Simulation summary

The (010) surface of NaPSe3 (space group C2/m) (15.3 Å film) was studied in HSE06 hybrid DFT, where its EA equals 2.9 eV.
The (110) surface of Co2P2O7 (space group C2/m) (15.0 Å film) was studied in r2SCAN meta-GGA (remark: doubtful: the cell isn't fully relaxed), where its EA equals 4.7 eV.
A neutral Hg monovacancy (V_Hg) in a sheet of HgSe (32-atom supercell) was studied in DFT (PBEsol), where its EA equals 4.1 eV.
A (100)-oriented surface of FrNa₂SbS₄ (space group I-42m) (3.7 Å thick film) was studied in TASK, where its EA equals 2.4 eV.
Within vdW-DF3-opt2, a (11-20)-oriented surface of Li₃YAs₂ (space group P-3m1) (12.6 Å thick film) is found to have an EA of 3.4 eV.
Within DFT-LDA, a (100)-oriented surface of Rb₂MnHgCl₆ (space group Fm-3m) (10.8 Å thick film) (remark: not the ground state) is found to have an EA of 5.1 eV.
Within HSE06 hybrid DFT, a (010)-oriented surface of Cs₂In₂As₂O (space group C2/m) (8.7 Å thick film) is found to have an EA of 2.6 eV.
A (11-20)-oriented surface of MgSn₂As₂ (space group R-3m) (4.0 Å thick film) was studied in r2SCAN meta-GGA, where its EA equals 4.5 eV.
A sheet of In3Ga3STe5 was studied in DFT (PBEsol) (remark: doubtful), where its EA equals 4.0 eV.
Within HISS, a (010)-oriented surface of Ca₅As₄P₄ (space group C2/m) (6.0 Å thick film) is found to have an EA of 1.9 eV.
A (11-20)-oriented surface of LiBaAlF₆ (space group P312) (5.1 Å thick film) was studied in r2SCAN meta-GGA, where its EA equals 1.2 eV.
Within DFT-LDA, a slab cut parallel to the (10-10) plane of GaF₃ (thickness of about 7 Å, with substitution of the outermost F by H) is found to have an EA of 3.8 eV.
Within HSE06 hybrid DFT, a (110)-oriented surface of NiBiO₄ (space group I4₁md) (9.5 Å thick film) is found to have an EA of 6.5 eV.
Within HSE06 hybrid DFT, the (010) surface of La5P4As (space group Immm) (12.0 Å film) is found to have an EA of 3.7 eV.
A (10-11)-oriented surface of SrMg₂As₂ (space group P-3m1) (13.5 Å thick film) was studied in HISS, where its EA equals 2.0 eV.
A (100)-oriented surface of LaSe₂ (space group Immm) (4.3 Å thick film) was studied in SCAN, where its EA equals 3.3 eV.
A (100)-oriented surface of EuFCl (space group P4/nmm) (4.0 Å thick film) was studied in HSE06 hybrid DFT, where its EA equals 1.9 eV.
A slab cut parallel to the (100) plane of Ba₂Cu₂O₃ (roughly 13 angstroms thick, using the ordered phase's crystallographic axes, outermost barium atoms replaced by strontium) was studied in HISS, where its EA equals 1.7 eV.
A (100)-oriented surface of NaAuO₂ (space group Cmcm) (3.6 Å thick film) was studied in r2SCAN meta-GGA, where its EA equals 3.0 eV.
The (010) surface of K2AuAgO4 (space group Amm2) (6.4 Å film) was studied in HSE06 hybrid DFT, where its EA equals 3.3 eV.
Within HSE06+D3, a nanosheet of LiTlCl₄ (space group C2/m) (layer count 1) is found to have an EA of 5.3 eV.
A (001)-oriented surface of orthorhombic YInO₃ (8.2 Å thick film) was studied in HISS, where its EA equals 3.2 eV.
A nanosheet of Ag₂HfCl₆ (space group P-31m) (3-layer) was studied in DFT-LDA (remark: doubtful: the cell may not be fully relaxed), where its EA equals 4.8 eV.
Within r²SCAN+D3(BJ)-ATM, a sheet of Li2TeCl6 (space group P-31m) (2 layers) is found to have an EA of 4.4 eV.
A (001)-oriented surface of NiGaO₃ (space group R-3) (8.8 Å thick film) was studied in HSE06 hybrid DFT, where its EA equals 4.8 eV.
A (001)-oriented surface of LiCaSb (space group Pnma) (4.1 Å thick film) was studied in DFT (PBEsol), where its EA equals 2.1 eV.
Within HSE06 hybrid DFT, a (100)-oriented surface of In₄AlP₃Sb₂ (space group I-4m2) (6.4 Å thick film) is found to have an EA of 4.5 eV.
Within DFT-LDA, a (100) film of Y2Ge3N4O3 (about 8 Å thick (on the ordered crystal's own axes), with P for the outermost N) is found to have an EA of 5.2 eV.
A (11-20)-oriented surface of InAl₃As₃Sb (space group R3m) (10.4 Å thick film) was studied in SCAN+rVV10, where its EA equals 4.3 eV.
Within r²SCAN+rVV10, a sheet of Bi2SSeI2 (space group Pm) (3 layers) (remark: doubtful) is found to have an EA of 4.5 eV.
Within optB88-vdW, a (100)-oriented surface of tetragonal YOCl (space group P4/nmm) (7.7 Å thick film) is found to have an EA of 2.3 eV.
Within HSE06 hybrid DFT, a slab cut parallel to the (010) plane of MgTe (thickness of about 14 Å, with substitution of the outermost Te by S) is found to have an EA of 3.2 eV.